Q: What does ωB97M-V//r2SCAN+rVV10 with a CCSD(T) cluster correction give for the reaction N-AlMe(OiPr)* + NH3 → N-Al(NH2)(OiPr)* + CH4 (co-reactant's ligand exchange; following N-H* + AlMe2(OiPr) → N-AlMe(OiPr)* + CH4; the grafted Al is bonded to one N and two NH2 of the surface) on (0001) surface of β-Si3N4 covered by 6.0 NH2 and 6.0 NH per nm² (lateral cell area of 1.50 nm²) (remark: not checked against measurements)?
A: The adsorption energy before reaction (negative if bound) is -0.35 eV, the E(separated products) − E(separated reactants) is -0.89 eV, the reaction energy from separated reactants to adsorbed products, before desorption is -1.05 eV and the E_des of the gaseous product is 0.17 eV.

Task: estimate the LDA + Kubo-Greenwood on PBEsol geometries result for randomly placed interstitial O atoms in MoSi2 (I4/mmm) (12.2 per 100 lattice sites, atoms at rest, averaged over directions) (remark: not checked against measurements; the true value may be far higher, owing to localization; it may even be an insulator; the host has few or slow carriers, so it may be off severalfold; a cell changed shape, which a film might not allow; not fully relaxed).
Answer: electrical resistivity in the T → 0 limit 873 uOhm cm and ρ_res/c (c = defect concentration) 72 μΩ cm per % of sites

Task: estimate the r2SCAN + a Boltzmann size-effect model result for Ti2Rh (I4/mmm) ((001) top surface, current along [100], single crystal with fully diffuse surfaces) (remark: not checked against measurements; its bulk resistivity comes from a calculation that missed its lab check).
Answer: thin-film resistivity at 295 K and 5 nm thickness 17.8 uOhm cm, thin-film resistivity at 295 K and 10 nm thickness 13.3 uOhm cm and thin-film resistivity at 295 K and 20 nm thickness 10.7 uOhm cm

Q: What does DD-r2SCAN give for a mercury-on-gallium substitution in monoclinic InGaZnO4 (P2/m, #10) (cation-ordered supercell, global-minimum configuration found per charge state) (remark: not checked against measurements)?
A: The relaxation volume in charge state 0 is 11.1 Å³.

Q: What does r2SCAN meta-GGA give for an interstitial hydrogen atom in trigonal Ta2C (P-3m1, #164) (alternative low-energy configuration, H coordinated to 6 Ta and 2 C, 2.17 Å from the closest Ta site of the defect-free lattice)?
A: The H LVM energy (lowest of 3 modes, fixed host) is 80 meV, the intermediate ħω of the three localized H modes in a rigid host lattice is 80 meV and the ħω_max of the three H modes (fixed host) is 142 meV.

Q: What does LAK on r2SCAN geometries give for a Ga atom (bonded to 4 O; 3.85 Å from the defect) at an O vacancy (charge 0; the missing O was bonded to 1 Ga and 2 Zn; nearest metals Zn at 1.4 Å, Ga at 1.5 Å, Zn at 2.2 Å, Ga at 3.2 Å and Ga at 3.5 Å) in amorphous Ga-Zn mixed oxide with a molar Ga-to-Zn ratio of 1:2 (remark: such values missed their lab check; a learned potential made the glass)?
A: The gallium-71 quadrupolar coupling C_Q is 21.4 MHz.

Q: What does r2SCAN+rVV10 give for a surface C atom (bonded to H and 3 C; level with the surface's top heavy atom; one of 16 alike) of diamond(100)-(2×1), with one H on each dimer atom?
A: The length of the C–H bond is 1.09 Å, the smallest bond length d(C–C) is 1.54 Å and the C-C bond length (max) is 1.62 Å.

Task: estimate the r2SCAN+rVV10 result for an O atom (bonded to C, and to Al of the surface) of intact adsorbed acetic acid on bare NiAl (110) substrate (1.08 nm⁻² coverage) (remark: at best metastable, as a reacted form is lower).
Answer: length of the O–C bond 1.24 Å, O–Al(surf) bond length 1.93 Å and height z (z = 0 at the top heavy atom of the adsorbate-free surface) 2.1 Å

Task: estimate the CCSD(T)//ωB97X-D3(BJ) result for the gas-phase electron-impact dissociative ionization RuClBr2 + e⁻ → Cl⁺ + RuBr2 + 2e⁻ (remark: not checked against measurements).
Answer: thermochemical reaction threshold ΔE(0 K) 15.37 eV

Q: What does HSE06 + one-dimensional multiphonon theory give for a tellurium-on-oxygen substitution in monoclinic HfO2 (P2_1/c, #14) (O sublattice position coordinated by 3 Hf atoms, mean separation 2.08 Å, total spin magnetization 0 μB (charge state +2), 1 μB (charge state +1)) (remark: it has rearranged away from the named sites; one charge is never the lowest (negative U); the host also self-traps holes; depends on where the coupling is taken; such values missed their lab check badly, and real capture can be far faster)?
A: The direct nonradiative multiphonon hole capture cross section at room temperature, initial charge state +1 is 7e-23 cm², the direct nonradiative multiphonon hole capture cross section at T = 450 K, initial charge state +1 is 1.8e-21 cm², the Cp (300 K, direct multiphonon capture, defect charge q = +1 before capture) is 4.6e-16 cm³/s and the Ea(σp) near 300 K, q = +1 before capture is 0.20 eV.

Task: estimate the HSE06 (relaxed in HSE06) result for one added water molecule (whole or as two hydroxyls) in amorphous In-Ga-Zn oxide (In:Ga:Zn = 1:4:1) (at a site beside a void where it rests at charge 0 as two hydroxyls, with O bonded to Ga at 2.01 Å, In at 2.11 Å, and O bonded to Ga at 1.93 Å, In at 2.33 Å, Fermi level at the conduction band minimum, against water vapour) (remark: a learned potential made the glass; not checked against measurements, and a related check on crystals missed; without dispersion; one site in one model).
Answer: formation energy at charge 0 -0.51 eV

Q: What does r2SCAN+rVV10 with HSE06 band edges give for an interstitial boron atom in 2H-MoSe2 (best-case growth conditions for incorporation, μ_B = -0.07 eV with the elemental standard state as zero) (remark: a lower state may be missing; not checked against measurements)?
A: The formation energy at the VBM for charge state +3 is 2.85 eV, the formation energy at the VBM for charge state +2 is 2.90 eV, the formation energy at the VBM for charge state +1 is 2.34 eV, the formation energy at the VBM for charge state 0 is 2.88 eV, the formation energy at the VBM for charge state -1 is 3.65 eV and the defect formation energy E^f for a mid-gap Fermi level is 2.88 eV.